{"compound": "gas-phase ion-pair formation e⁻ + BH2(OSiMe3) → BH2⁺ + OSiMe3⁻ + e⁻", "method": "B2GP-PLYP-D3(BJ)//ωB97X-D3(BJ)", "remark": "not checked against measurements", "thermochemical threshold energy at 0 K [eV]": 11.78}
{"compound": "gas-phase ion-pair formation e⁻ + GaMe(CF3) → GaMe⁺ + CF3⁻ + e⁻", "method": "ωB97M-V//ωB97X-D3(BJ)", "remark": "not checked against measurements", "thermochemical threshold energy at 0 K [eV]": 7.42}
{"compound": "electron-impact cracking of Hf(OH)2 gas to Hf(OH)⁺ + OH + 2e⁻", "method": "B2GP-PLYP-D3(BJ)//ωB97X-D3(BJ)", "remark": "not checked against measurements", "thermochemical threshold energy at 0 K [eV]": 12.12}
{"compound": "H⁻ production by DEA to gas-phase AlH3(CO) with AlH2(CO) as the neutral fragment", "method": "r2SCAN-D4//ωB97X-D3(BJ)", "remark": "not checked against measurements", "thermochemical threshold energy at 0 K [eV]": 2.21}
{"compound": "dissociative electron capture by HfCl3(NiPr2) in the gas phase giving HfCl3 + NiPr2⁻", "method": "PBE0-D3(BJ)//ωB97X-D3(BJ)", "remark": "not checked against measurements", "thermochemical threshold energy at 0 K [eV]": 3.57}
{"compound": "gas-phase ion-pair formation e⁻ + 4-NCC6H4NH2 → C6H6N⁺ (SMILES Nc1cc[c]cc1) + CN⁻ + e⁻", "system": "parent molecule: 4-aminobenzonitrile", "method": "ωB97M-V//ωB97X-D3(BJ)", "remark": "not checked against measurements", "thermochemical threshold energy at 0 K [eV]": 9.56}
{"compound": "process ZrOBr2(g) + e⁻ → ZrOBr(g) + Br⁺(g) + 2e⁻", "method": "r2SCAN-D4//ωB97X-D3(BJ)", "remark": "not checked against measurements", "thermochemical threshold energy at 0 K [eV]": 16.21}
{"compound": "gas-phase ion-pair formation e⁻ + MoOCl(NEtMe) → MoCl(NEtMe)⁺ (rearranged) + O⁻ + e⁻", "method": "ωB97M-V//ωB97X-D3(BJ)", "remark": "not checked against measurements; a ground state's spin is unsure", "thermochemical threshold energy at 0 K [eV]": 11.67}